Computed values

Q: What does r2SCAN give for NdTaO4 [C2/c] (at 600 K)?
A: The κph is 2.5 W/m·K, the kL (no isotope scattering) is 2.5 W/m·K, the κph with boundary scattering for 100 nm grains is 2.1 W/m·K, the lattice thermal diffusivity αL is 0.85 mm²/s, the constant-volume volumetric heat capacity ρc_v is 2.89 MJ/(m³ K) and the heat-capacity-weighted anharmonic linewidth (% of frequency) is 5.4.

Q: What does HSE06 + spin-orbit coupling give for CB electrons in HfGe2O6 [C2/c, #15]?
A: The Seebeck coefficient at 600 K and a carrier concentration of 1e+18 cm⁻³ is -508 μV K⁻¹, the Seebeck coefficient at 600 K and a carrier concentration of 1e+19 cm⁻³ is -312 μV K⁻¹, the Seebeck coefficient at 600 K and a carrier concentration of 1e+20 cm⁻³ is -136 μV K⁻¹ and the Seebeck coefficient at 600 K and a carrier concentration of 1e+21 cm⁻³ is -46 μV K⁻¹.

Task: estimate the r²SCAN+rVV10 and r²SCAN result for Ga4GeSb2Se [I-42m].
Answer: stiffness coefficient c11 89.5 GPa, stiffness coefficient c12 42.8 GPa, stiffness coefficient c13 41.3 GPa, stiffness coefficient c33 91.0 GPa, stiffness coefficient c44 43.6 GPa and stiffness coefficient c66 45.2 GPa

Q: What does r²SCAN + spin-orbit coupling give for BaMoON2 [C2221] (remark: The undoped crystal's own electrons and holes change the coefficient by 10 μV/K or more up to 10¹⁸ per cm³ at 900 K, and the second set's often at heavier doping and lower temperature too. Those values hang on the gap, and on giving electrons and holes the same relaxation time. r2SCAN usually makes a gap too narrow. HSE06 gives these bands a gap of 1.85 eV)?
A: The thermopower of the undoped material at 600 K assuming DOS-proportional scattering is -842 μV K⁻¹ and the thermopower of the undoped material at 900 K assuming DOS-proportional scattering is -624 μV K⁻¹.

Q: What does r2SCAN give for ordered FeSe1.5S0.5 [Pm, #6]?
A: The specific heat cv at 298 K is 0.349 J/(g K).

Q: What does r2SCAN give for La2B4O9 [P-1]?
A: The rms displacement of O along the a axis at 298 K is 0.071 Å, the RMS atomic displacement (O, b axis, 298 K) is 0.074 Å and the O c-axis RMS displacement at 298 K is 0.073 Å.

Q: What does r²SCAN+rVV10 and r²SCAN give for TiS3 [P21/m, #11]?
A: The orientationally averaged clamped-ion permittivity is 9.71.

Task: estimate the r²SCAN + spin-orbit coupling result for CB electrons in Sr3Ga3Ge2NbO14 [P321, #150].
Answer: Seebeck coefficient at 300 K and a carrier concentration of 1e+18 cm⁻³ -502 μV K⁻¹, Seebeck coefficient at 300 K and a carrier concentration of 1e+19 cm⁻³ -308 μV K⁻¹, Seebeck coefficient at 300 K and a carrier concentration of 1e+20 cm⁻³ -145 μV K⁻¹ and Seebeck coefficient at 300 K and a carrier concentration of 1e+21 cm⁻³ -53 μV K⁻¹

Task: estimate the r2SCAN result for SrNbO3 [Pnma, #62] (at T = 600 K).
Answer: median free path ℓ of the phonons that carry heat 1.8 nm, v_median of heat-carrying phonons 3.0 km s⁻¹ and median lifetime of heat-carrying phonons 0.62 ps

Task: estimate the r²SCAN and r²SCAN+rVV10 result for Sb2TeS5 [Cmcm, #63] (remark: has imaginary modes).
Answer: electronic dielectric constant 16.1, optical refractive index 4.02, refractive index anisotropy (Δn) 3.033, below-bandgap Fresnel reflectance 0.362, electronic polarizability 47.6 Å³ per formula unit and highest infrared-active longitudinal optical mode frequency 374 cm-1

Task: estimate the HSE06 + spin-orbit coupling result for hole transport in Cs2TlBiF6 [Fm-3m, #225].
Answer: (S²σ/τ)_max at T = 300 K 2.5 ×10¹⁰ W/(m K² s), (S²σ/τ)_max at T = 600 K 6.8 ×10¹⁰ W/(m K² s) and (S²σ/τ)_max at T = 900 K 12 ×10¹⁰ W/(m K² s)

Q: What does r²SCAN+rVV10 give for Rb3Ag3P2 [R-3m, #166] (at T = 300 K)?
A: The κL along a is 0.94 W/m·K, the lattice thermal conductivity along the b axis is 0.94 W/m·K and the c-axis phonon thermal conductivity kph is 0.85 W/m·K.